DFT results

r²SCAN gives monoclinic Ra2SrPaO6 (C2/m) a DOS at the Fermi level of 0.37 per eV per atom.
r2SCAN+rVV10 gives rhombohedral Y8Si3Te3Se (R-3m) a DOS at the Fermi level of 0.37 per eV per atom.
r²SCAN gives orthorhombic Sc2Ni3Si5 (Cmc21) a DOS at the Fermi level of 0.26 per eV per atom.
r²SCAN gives cubic ScCo5 (F-43m) a DOS at the Fermi level of 0.87 per eV per atom.
r²SCAN predicts that tetragonal ordered ScGa0.2Al0.8 (P4/mmm) has a DOS at the Fermi level of 0.40 per eV per atom.
r²SCAN gives monoclinic SrPd3Bi2 (C2/m) a DOS at the Fermi level of 0.45 per eV per atom.
r²SCAN gives orthorhombic CaZn5Al2 (Immm) a DOS at the Fermi level of 0.25 per eV per atom.
r²SCAN predicts that Y2CoAl4Si2 (I4/mmm) has a DOS at the Fermi level of 0.22 per eV per atom.
r²SCAN gives cubic RuRhCuGe (F-43m) a DOS at the Fermi level of 0.98 per eV per atom.
r2SCAN+U gives Cu3GeO4 (Pmn21) a DOS at the Fermi level of 0.083 per eV per atom.
r²SCAN gives cubic PrH2 a DOS at the Fermi level of 0.26 per eV per atom.
r²SCAN gives monoclinic AgPdO(AsO4) (C2/c) a DOS at the Fermi level of 0.14 per eV per atom.